1. low-density a-InGaZnO4 (ρ = 5.24 g/cm³), O atom (bonded to 2 Ga and 1 Zn; 3.71 Å from the defect) at an O vacancy holding one H (charge +1; as H on metal; the missing O was bonded to 1 In, 2 Ga and 1 Zn; nearest metals Ga at 2.0 Å, Ga at 2.0 Å, Zn at 2.1 Å, In at 2.4 Å and Zn at 3.7 Å): r²SCAN (remark: such values missed their lab check; a learned potential made the glass; the structure isn't a minimum in HSE06) ¹⁷O NMR quadrupolar coupling parameter C_Q 4.02 MHz, electric field gradient asymmetry parameter 0.59